First-principles data

## ScMnGe2 (space group Immm)
r2SCAN results
magnetic polarization J: 0.55 T
spin polarization at the Fermi level: -4 %

## MnZn2RbCl8 (space group P-1)
r2SCAN+U+rVV10 results
magnetic polarization J: 0.16 T

## elpasolite GdNaCs2F6
r2SCAN results
magnetic polarization J: 0.43 T

## Pt2MnHf6 (space group Amm2)
r2SCAN results
magnetic polarization J: 0.004 T
spin polarization at the Fermi level: -7 %

## Pb4EuSb3O13 (space group Cm)
r2SCAN results
magnetic polarization J: 0.22 T

## CoMnY (space group Imma)
r2SCAN results
magnetic polarization J: 0.89 T
spin polarization at the Fermi level: -61 %

## VSO4F (space group P-1)
r2SCAN+U results
magnetic polarization J: 0.27 T

## BaAg5S4 (space group P-1)
r2SCAN+rVV10 results
magnetic polarization J: 0.035 T
spin polarization at the Fermi level: -9 %

## Fe2Ni3 (space group R-3m)
r2SCAN results
magnetic polarization J: 1.64 T
spin polarization at the Fermi level: -66 %
experiment: Fe0.4Ni0.6 (alloy, Fm-3m): saturation moment per atom = 1.45 μB

## Ag3As2O8 (space group P-1)
r2SCAN results
magnetic polarization J: 0.064 T
spin polarization at the Fermi level: -98 %

## ZnPd14Ni (space group Amm2)
r2SCAN results
magnetic polarization J: 0.27 T
spin polarization at the Fermi level: -69 %

## InCu4Ti3 (space group P4/mmm)
r2SCAN results
magnetic polarization J: 0.23 T
spin polarization at the Fermi level: 5 %

## ordered Ca2Mg0.5Zn0.5 (space group F-43m)
r2SCAN results
magnetic polarization J: 0.005 T
spin polarization at the Fermi level: 5 %

## Fe13Ge3 (space group Pm-3m)
r2SCAN results
magnetic polarization J: 2.02 T
spin polarization at the Fermi level: -48 %

## W2CrYO8 (space group P2/c)
r2SCAN+U results
magnetic polarization J: 0.41 T

## Zn5Co4 (space group I4/mmm)
r2SCAN results
magnetic polarization J: 0.67 T
spin polarization at the Fermi level: -29 %